Computed values

ωB97M-V//r²SCAN+rVV10 predicts that the reaction Ga(C2H5)3(g) + H* → Ga(C2H5)2* + C2H6(g) (exchange with a surface group; the molecule's C atom bonds to the surface group's H atom, and the rest of the molecule stays on the surface) at a surface P atom on H-covered GaP(001)-2×2 (one hydrogen bonded to each dimer, in-plane cell area 1.18 nm²) (remark: not checked against measurements) has an adsorption energy before reaction (negative if bound) of -1.27 eV, a reaction energy (from the separated reactants to the separated products) of -1.48 eV and a reaction energy (from the separated reactants to the adsorbed products, before desorption) of -1.50 eV.